Calculated properties

bare (110) face of molybdenum, trichloro(cyclopentadienyl)hafnium adsorbed, 1.12 nm² cell
functional: r2SCAN+rVV10
remark: the adsorbed molecule has a nearly broken bond
shortest distance from the molecule's Hf to the surface's Mo: 2.79 Å
shortest distance from the molecule's Cl to the surface's Mo: 2.49 Å
elongation of the molecule's most stretched Hf-Cl bond on adsorption: 27 %
net Bader charge of the adsorbed molecule: -0.81 e